First-principles data

* Ge6SiO8 (F-43m, #216): DFT-PBEsol lowest zone-center optical phonon frequency (negative if imaginary) -123.5 cm-1, mean electronic dielectric constant ε∞ 4.688, photon energy at which the absorption coefficient reaches 10 μm⁻¹ 3.213 eV, 589 nm reflectivity 17.57 %, optical constant n at 589 nm 2.443, k at 589 nm 0.000